Calculated properties

mBJ predicts that Ag2 Cd1 Ge1 Se3 Te1 in Cm (+0.8% equibiaxial strain in (010)) has a calculated band gap of 0.67 eV. HSE gives Ti2Ta2Cr in P-1 a calculated band gap of 0.00 eV. PBE0 gives As1 B1 Si2 in I-42d (+1.5% equibiaxial strain in (001)) a calculated band gap of 1.27 eV. HSE predicts that Br1 H2 I3 Tl2 in Fmm2 has a calculated band gap of 2.91 eV. optB88-vdW gives Co1 In3 Ni2 in Cmmm a calculated band gap of 0.00 eV. HSE gives Cr3 Mn1 Sn2 in P4mm a calculated band gap of 0.00 eV. HSE gives PdNi2Al in P4/mmm (-0.5% uniaxial strain along [001]) a calculated band gap of 0.00 eV. r²SCAN gives ordered Ca2Ta0.5Nb0.5N3 in C2 a calculated band gap of 1.51 eV. HSE gives Ag1 Cu5 in P4/mmm (under 5 GPa pressure) a calculated band gap of 0.00 eV. optB88-vdW predicts that Al2 As4 B1 In1 in P3m1 (keeping the InAl2BP4 lattice) has a calculated band gap of 0.00 eV. HSE predicts that La1 Pd1 Si1 Zn2 in I4mm has a calculated band gap of 0.00 eV. HSE predicts that Ta7Mo in Cmmm (-2.4% biaxial strain in the (010) plane, other dimensions held) has a calculated band gap of 0.00 eV.